Computed values

[vdW-DF3-opt1] La4YIn5 in P4/mmm: density of states within about 0.2 eV of the Fermi level = 0.622 states/eV per atom
[WC] tetragonal N4 Sc4 Ti1 (100) in I4/m, no. 87, t_film = 10.4 Å: density of states within about 0.2 eV of the Fermi level = 0.440 states/eV per atom